Crystal	Case	Functional	Remark	Te 3d initial-state CLS (binding-energy scale, perfect-crystal reference) of one atom at a distance of 2.5 Å from the defect centre [eV]	Average change in tellurium 3d binding energy from its perfect-crystal value for 3 atoms 2.6 Å from the defect center (initial-state approximation) [eV]	Average change in cadmium 3d binding energy from its perfect-crystal value for 12 atoms 4.6 Å from the defect center (initial-state approximation) [eV]
CdTe	point defect Ru_{Cd}, q = +2	r2SCAN	such values missed their lab check, which had only other elements	1.15	1.14	0.54